Q: What does LDA give for a 2D form of ordered WS$_{1.5}$Te$_{0.5}$ (P2/m) (3-layer) (remark: doubtful)?
A: The ionization energy is 4.59 eV.

Task: estimate the HSE03 result for an Ir-for-Pt substitution (Ir$_{Pt}$) in BaMgPt$_{2}$Zn (I-4m2) (sublattice concentration 1/10).
Answer: density of states within about 0.4 eV of the Fermi level 0.306 states/eV per atom

Q: What does HISS give for a thin film exposing the (11-20) face of RbScS$_{2}$ (thickness of about 10 Å, with substitution of the outermost Rb by Na)?
A: The ionization energy is 5.73 eV.

Q: What does HSEsol give for a thin film exposing the (10-10) face of Mn$_{3}$Sn (thickness ≈ 9 Å)?
A: The density of states within about 0.2 eV of the Fermi level is 0.463 states/eV per atom, the spin polarisation near the Fermi level is -30.22 % and the largest spin moment on one atom is 3.838 μB.

Task: estimate the r2SCAN+D3(BJ) result for the (010) surface of double perovskite Ca$_{2}$AlNbO$_{6}$ (10.8 Å slab).
Answer: electron affinity 2.98 eV

Task: estimate the MS-PBEl result for the (110) surface of NaH$_{3}$ZnO$_{3}$ (P4$_{2}$bc) (7.6 Å slab).
Answer: ionization energy 6.18 eV

Task: estimate the HSE12s result for the (001) surface of RbNaCdO$_{2}$ (C2/c) (4.8 Å slab).
Answer: ionization energy 3.54 eV

Task: estimate the TM result for a neutral S-on-Pt antisite (S$_{Pt}$) in PtSbS (P2$_{1}$3) (24 atoms per supercell).
Answer: density of states within about 0.4 eV of the Fermi level 0.436 states/eV per atom